crystal & space group & case & functional & remark & result \\
\hline
one Cl atom replacing one O atom in a-Ga$_2$O$_3$ & - & at an O site originally bonded to Ga at 1.79 Å, Ga at 1.86 Å, Ga at 1.98 Å & HISS & a learned potential made the glass; not checked against measurements; one site in one model & reaction energy for filling the oxygen vacancy with ½Cl$_2$ (charge state 0 → +1, Fermi level at the CBM, negative if favorable) -0.05 eV; reaction energy for filling the oxygen vacancy with ½Cl$_2$ (charge state +2 → +1, Fermi level at the CBM, negative if favorable) -3.35 eV \\
O vacancy in a TaN(001)/amorphous HfO$_2$/TaN(001) stack & - & 3.8 Å from the electrode's outer plane at interface 1, in the amorphous HfO2, at a site bonded to 3 Hf, 8.0×10¹³ per cm² & LAK & one site in one model; only its sign was checked against measurements & shift in electron barrier height (positive if the EWF increases) -0.02 eV \\
wurtzite GaN with Lu on 8.33% of the cation sites & - & (0001) film at -2% biaxial strain, one quasi-random Ga44Lu4N48 cell & r2SCAN+rVV10 & - & Bader charge of Ga (average) 1.66 e; Bader charge of Lu (average) 1.94 e; Bader charge of N (average) -1.69 e \\
amorphous multicomponent oxide with In, Ga and Zn cations in a mole ratio of 1:3:2 & - & Ga atom (bonded to 4 O; 1.91 Å from the defect) at an O vacancy (charge +2; the missing O was bonded to 3 Ga; nearest metals Ga at 1.9 Å, Ga at 1.9 Å, Ga at 2.4 Å, Zn at 2.7 Å and Zn at 3.1 Å) & LAK on r2SCAN geometries & such values missed their lab check; a learned potential made the glass & gallium-71 quadrupolar coupling C_Q -26.3 MHz \\
amorphous In-Zn oxide (In:Zn = 1:2) & - & O atom (bonded to 2 In and 2 Zn at 1.96 to 2.20 Å), defect-free, quenched sample 2 & r2SCAN with semicore states & such values missed their lab check; a learned potential made the glass & NQCC C_Q for ¹⁷O 1.76 MHz \\
silicon oxycarbide (amorphous, 9 at% C, 0 at% H, model formula Si$_{42}$C$_{10}$O$_{64}$) & - & reaction Si-O + NH3 → Si-NH2 + H-O of one molecule with one Si-O bond, at one 1.67 Å bond picked for a low transition state, with the attacked Si bonded to 4 O, and the leaving O to 2 Si at an angle of 158° to the bond & r2SCAN+rVV10 & not checked against measurements; the glass is a bond-switching model; other bonds change too & initial-state energy (molecule next to the bond) referenced to the free gas and the bare glass -1.15 eV \\
Si(001)-(2×1) with SB steps having rebonded edges and H passivation away from the reaction site & - & reaction SiH3CH3(g) → SiH3* + CH3* (dissociative adsorption) at two neighbouring rebonded atoms at a step's foot (bare Si and bare Si), 4.73 nm² cell & r2SCAN+rVV10 & this method missed its lab check on barriers & activation energy from the adsorbed state 1.01 eV; apparent barrier referenced to separated reactants 0.70 eV; reverse reaction barrier 3.20 eV; effective energy barrier (largest climb from any state to any later state on the path) 1.01 eV \\
Cu_3 cluster on a 1T-PtSe$_2$ monolayer & - & lowest form found, unreacted with the surface & DFT (PBEsol) & the same calculation in r2SCAN+rVV10 missed its lab check; rests on an intact structure that is metastable against reacting with the surface & E$_b$ = [n E$_{adatom}$/slab − E$_{cluster}$/slab − (n − 1) E$_{slab}$]/n 0.27 eV; E$_{detach}$ (one atom to an isolated adatom) 0.54 eV; excess energy per atom relative to the bulk metal 1.64 eV; E$_b$ = (E$_{slab}$ + n E$_{atom}$ − E$_{cluster}$/slab)/n 2.43 eV \\
H-terminated Ge(100)-(2×1) with one H per dimer atom & - & reaction Ge-H* + MoO2Cl2 → Ge-MoO2Cl* + HCl (ligand exchange on a hydrogen-ended surface), 1.28 nm² cell & HSE06-D3(BJ)//r2SCAN+rVV10 & not checked against measurements & activation energy from the adsorbed state 1.07 eV; apparent barrier referenced to separated reactants 0.39 eV; reverse activation energy from the adsorbed products 0.54 eV; overall energy barrier including desorption (largest rise from any state to a later one) 1.07 eV \\
zinc-blende Ge$_{0.5}$Si$_{0.5}$ & F$\bar{4}$3m, no. 216 & cadmium substituting for germanium & r2SCAN with HSE06 band edges & a charge may not be stable & ZPL (e⁻ capture at q = 0) 0.69 eV \\
the aqueous cleavage of the Ga-N bond of [Ga(OH)3-NH2]⁻ (a cluster model of GaN in an alkali) by F⁻ & - & 3 further explicit waters, etchant at 1 mol/L, a path on which the metal first binds the new group & ωB97M-V/SMD//B3LYP-D4 & this method missed its lab check; continuum solvation is poor at so high a charge; the metal has fewer neighbors than in many solids, so may react far more easily than its film; the metal may hold too few waters; ωB97M-V's barriers on metals are below measured ones & ΔG‡ component at 25 °C from the electronic energy in vacuum 230.6 kJ mol⁻¹; solvation part of ΔG$_{act}$ (continuum model, T = 25 °C) -261.5 kJ mol⁻¹; zero-point energy contribution to the Gibbs free energy of activation at 25 °C 17.3 kJ mol⁻¹; thermal contribution to the activation enthalpy (excluding zero-point energy) at 25 °C -7.6 kJ mol⁻¹; activation entropy term −TΔS‡ at 25 °C 68.7 kJ mol⁻¹ \\
Mo-substitutional Ir in freestanding ML 2H-MoS$_2$ & - & - & dielectric-dependent range-separated hybrid r2SCAN & such values missed their lab check & E(-1/0) - E$_{VBM}$ 2.00 eV; E$_{CBM}$ - E(-1/0) 0.75 eV; position of the 0/-1 defect transition level relative to E$_{vac}$ -4.66 eV \\
cubic indium oxide & - & copper substituting for indium, in its lowest form at each charge & HSEsol & not checked against measurements & defect relaxation volume for q = 0 -8.6 Å3 \\
methylated amorphous SiO2 (a model of SiOCH), with 2.8 Si-CH3 and 1.4 OH per nm², carrying the product of O-H* + RuCpEt(CO)2 → O-RuEt(CO)2* + CpH & - & reaction RuEt(CO)2* + H2 → RuH(CO)2* + C2H6, 1.45 nm² cell & HSE06-D3(BJ)//r2SCAN+rVV10 & not checked against measurements; one patch of a glass that a learned potential made; the adsorbed molecule has a nearly broken bond; the slab may have a lower form & activation barrier from the adsorbed state 0.11 eV \\
reaction Mo(N(CH3)2)3(NH)* → Mo(N(CH3)2)3* + NH* on Mo/N-terminated β-Mo2N(001) & - & - & rev-vdW-DF2 & - & length of the breaking Mo-N bond in the transition state 3.32 Å; TS imaginary mode frequency with a frozen slab (absolute value) 44 1/cm; Bader charge on the adsorbate in the transition state (net) -1.03 e; change in forward activation energy on including zero-point energy -0.04 eV \\
H atom transfer from adsorbed CH$_4$ to the Al-terminated Al$_3$Ti(110) surface, leaving CH$_3$* & - & - & r2SCAN+rVV10//rev-vdW-DF2 & not checked against measurements & energy change of the surface reaction, each species adsorbed on its own 0.53 eV \\
amorphous indium-gallium oxide (1:2 In:Ga) & - & Ga atom (bonded to 5 O at 1.89 to 1.99 Å), defect-free, quenched sample 1 & HSE06 on r2SCAN geometries & such values missed their lab check; a learned potential made the glass & gallium-71 quadrupolar coupling C_Q 20.6 MHz \\
silicon at a Σ3 (112)[1$\bar{1}$0] symmetrical tilt grain boundary in face-centered cubic iridium & - & substituting for Ir, 2.76 solute atoms per nm² & PBEsol + Landauer transport & the same calculation in r2SCAN missed its lab check on pure metals' clean boundaries; may not be converged & change in specific resistance relative to the clean grain boundary 0.13 fΩ m²; area-specific resistance 0.693 fΩ m²; average probability of electron reflection 58.1 %; Landauer conductance per unit cross-sectional area 0.8391 ×10¹⁵ S/m² \\
Mo(PhMe)2/purge/N$_2$H$_4$/purge recipe for thermal ALD of Mo on Mo(110) & - & doses: 10 Pa for 2 s then 100 Pa for 10 s, with 5 s purges & a mean-field microkinetic model on rev-vdW-DF2 (worse than guessing on published processes) & this model missed its lab check; the model has no sink for the precursor's carbon, so any that stays limits growth; saturation is unsure, as dense layers rebuild the surface; no growth of Mo, with solid MoC favoured; that may be false, as this functional puts deposition too far uphill & net areal density of Mo atoms added per cycle at 400 °C 0.024 atoms/nm² \\
amorphous In-Zn oxide (In:Zn = 1:1) & - & hydroxyl's H at interstitial H (charge +1) & DFT (r2SCAN) & such values missed their lab check, which had only other elements; a learned potential made the glass; some sites aren't minima in HSE06; most sites include a lasting rearrangement of the glass & site-averaged ²H NMR quadrupolar coupling magnitude C_Q (3 sites whose oxygen is bonded to 1 indium and 2 zinc neighbours) 0.254 MHz; size of the quadrupole coupling C_Q of ²H (mean over the 3 sites where its O is bonded to 3 Zn) 0.192 MHz \\
appearance of H⁺ from gaseous BH$_3$ under electron impact (co-products: BH$_2$ + 2 e⁻) & - & - & B2GP-PLYP-D3(BJ)//ωB97X-D3(BJ) & not checked against measurements & thermodynamic threshold energy at 0 K 17.98 eV \\
bare CoSi2(111), ending in a Si-Co-Si trilayer & - & Cl atom (bonded to Si and Co of the surface) of reacted HfCl4 (split into Cl3Hf (on Co and Si) and Cl (on Co and Si)), coverage 0.91 per nm² & r2SCAN ΔSCF on r2SCAN+rVV10 geometries & its lab check passed, but had no case like this; other products may be lower & chlorine 2p3/2 electron binding energy below the Fermi level after calibration against a single experimental peak 198.83 eV \\
MoOI$_2$ on Si-terminated Mo$_3$Si(110) & - & - & optB88-vdW//rev-vdW-DF2 & the same calculation in rev-vdW-DF2 missed its lab check on binding energies & Gibbs free energy change on adsorption (harmonic) at 200 °C and 10 Pa -3.06 eV; Gibbs free energy change on adsorption (harmonic) at 300 °C and 10 Pa -2.75 eV; Gibbs free energy change on adsorption (harmonic) at 400 °C and 10 Pa -2.44 eV \\
3-hexyne adsorbed on amorphous HfO2 with 6.7 OH per nm² & - & coverage 0.84 per nm², intact & r2SCAN+rVV10 & not checked against measurements; one small patch, and a learned potential made the glass & electronic adsorption energy ΔE$_{ads}$, exothermic negative -0.98 eV \\